Calculated properties

At the BEEF-vdW on rescaled rev-vdW-DF2 geometries level, Pt in place of one Al atom in the top plane of the Al-terminated θ-CuAl2(001) surface (Pt relaxes off the site) (remark: the same calculation in rev-vdW-DF2 missed its lab check on pure metals) shows a substitution energy (Pt taken from solid Pt, Al returned to solid Al) of -1.16 eV and a segregation energy (from the like site 4.7 Å deep, negative if this site is favored) of -0.15 eV.
At the transition-state theory on optB88-vdW//r²SCAN+rVV10 level, the reaction Mo(cht)(CO)3 → Mo(cht)(CO)2* + CO (Mo(cht)(CO)3 = tricarbonyl(cycloheptatriene)molybdenum) on amorphous SiO2 with 4.1 OH per nm² (1.45 nm² cell, gas at 10 Pa) (remark: not checked against measurements; one patch of a glass that a learned potential made; the slab has a lower form) shows a log10 of the rate constant of desorption of the gaseous product in s⁻¹ (250 °C) of 12.7.
According to PBEsol on HSE06 geometries, a Ge-for-Al substitution complexed with a missing O atom in corundum (aluminum(III) oxide) (charge -2, spin 1/2, about C1 symmetry, nucleus: Al with 5 O at 1.87 to 2.05 Å, 2.34 Å from the atom with the most spin) (remark: the isotropic part lacks core polarization) has an isotropic ²⁷Al hyperfine coupling a of 44.6 MHz and an axial ²⁷Al hyperfine coupling b (A∥ = a + 2b) of 3.88 MHz.
At the r²SCAN+rVV10 level, Ti adatom on freestanding 1H-MoS2 (monolayer, ε = 4% biaxial tension) with one S vacancy on each side, nearest to each other (where it lands, in a periodic sheet of 79 atoms) shows a highest filled level relative to the vacuum (on the atom's side) of -5.58 eV and a lowest empty level relative to the vacuum (on the atom's side) of -4.78 eV.